rev-vdW-DF2 gives PH adsorbed on Si-terminated MnP-type RhSi(011) (axes b < a < c) (remark: this method missed its lab check) a formation energy relative to PH3(g) and H2(g) of -1.01 eV.

r²SCAN+rVV10//rev-vdW-DF2 gives atomic H on the mixed N/Ti-terminated TiN(100) surface (remark: the same calculation in rev-vdW-DF2 missed its lab check) a formation energy E_f with respect to gaseous H2 of 0.09 eV.

HISS predicts that one N atom replacing one O atom in a-InGaZnO4 at a reduced density of 4.75 g/cm³ (at an O site originally bonded to Ga at 1.88 Å, Zn at 2.01 Å, In at 2.26 Å, In at 2.45 Å, Fermi level at the conduction band minimum, against ½N2 and ½O2) (remark: a learned potential made the glass; not checked against measurements, and a related check on crystals missed; a single hole may be bound too weakly; one site in one model) has an energy of formation for charge state 0 of 4.53 eV.

optB88-vdW//rev-vdW-DF2 predicts that AlH(hfac) adsorbed on the Rh(111) surface (hfac: hexafluoroacetylacetonate) (remark: the same calculation in rev-vdW-DF2 missed its lab check) has a reaction energy of formation from solid aluminum and the gases H2O, CH4, HF and H2 of 5.05 eV.

rev-vdW-DF2 gives Ir(211) with adsorbed BNB (remark: this method missed its lab check) a formation energy relative to BH3(g), NH3(g) and H2(g) of -3.62 eV.

DFT-r2SCAN gives interstitial O2 in a-InGaZnO with In:Ga:Zn = 2:1:3 (at a site beside a void where it rests at charge 0 as a triplet O2 molecule, with O bonded to Zn at 2.15 Å, and O bonded to no metal, Fermi level at the conduction band minimum, against O2 gas) (remark: a learned potential made the glass; not checked against measurements, and a related check on crystals missed; without dispersion; one site in one model) an energy of formation for charge state 0 of 0.91 eV and an energy of formation for charge state -1 of 0.58 eV.

DFT-r2SCAN predicts that a vacancy of Zr in amorphous Cu50Zr50 (mean over sites) (remark: not checked against measurements; a learned potential made the glass; only 1 site gave a value; sites were chosen for an easy hop of the host's atom) has a vacancy formation energy with μ_Zr = E_bulk(Zr) of 2.32 eV.

r²SCAN+rVV10//rev-vdW-DF2 gives CH3CH adsorbed on Pt(111) (remark: the same calculation in rev-vdW-DF2 missed its lab check) a formation energy relative to CH4(g) and H2(g) of 1.14 eV.

r²SCAN+rVV10//rev-vdW-DF2 predicts that Mo(NH)F3* on the Mo/N-terminated β-Mo2N(001) surface (remark: the same calculation in rev-vdW-DF2 missed its lab check) has a ΔEf [Mo(s), HF(g), NH3(g), H2(g) reference] of -5.22 eV.

r²SCAN+rVV10//rev-vdW-DF2 gives AlH(CH3)2I adsorbate on Al-terminated γ-TiAl (110) (remark: the same calculation in rev-vdW-DF2 missed its lab check; an adsorbate has partly split; some starts fell apart, so it may be short-lived; the slab's lower magnetic state isn't used) a ΔEf [Al(s), CH4(g), HI(g), H2(g) reference] of -1.31 eV.

DFT-r2SCAN gives interstitial O in amorphous In-Zn oxide (In:Zn = 1:3) (at a site where it rests at charge 0 as a peroxide ion, with O bonded to Zn at 1.94 Å, In at 2.17 Å, and O bonded to Zn at 1.98 Å, In at 2.24 Å, In at 2.63 Å, Fermi level at the conduction band minimum, against ½O2) (remark: a learned potential made the glass; not checked against measurements, and a related check on crystals missed; one site in one model) an energy of formation for charge state 0 of 0.78 eV.

DFT-r2SCAN gives an O vacancy near the SiO2/GaN interface, polar faces of GaN (5.8 Å into the amorphous SiO2 from interface 1, the Ga face, (0001), of GaN against SiO2, at a site bonded to 2 Si, Fermi level at the VBM of GaN, against O2 molecules) (remark: one site in one model; not checked against measurements) a formation energy for a defect charge of 0 of 6.08 eV.

DFT-HSE06 gives an O vacancy near the interface of nitrided SiO2 on the polar faces of 4H-SiC (2.3 Å into the amorphous SiO2 from interface 2, the C face, (000-1), of 4H-SiC against nitrided SiO2, at a site bonded to 2 Si, Fermi level at the VBM of 4H-SiC, against O2 molecules) (remark: one site in one model; not converged with the cell's size; not checked against measurements) a formation energy for a defect charge of +2 of 3.46 eV.

optB88-vdW//rev-vdW-DF2 gives acac adsorbed on Al-terminated θ-CuAl2(001) (acac: acetylacetonate) (remark: the same calculation in rev-vdW-DF2 missed its lab check; the surface itself rearranges) a formation energy relative to CH4(g), H2O(g) and H2(g) of 2.19 eV.

RPBE//rev-vdW-DF2 gives Ru(10-11) with adsorbed SiH3SiH2 (remark: the same calculation in rev-vdW-DF2 missed its lab check; some starts fell apart, so it may be short-lived) a formation energy relative to SiH4(g) and H2(g) of -1.97 eV.

optB88-vdW//rev-vdW-DF2 predicts that SiOH adsorbed on Mo(321) (remark: the same calculation in rev-vdW-DF2 missed its lab check) has a formation energy relative to H2O(g), SiH4(g) and H2(g) of -2.51 eV.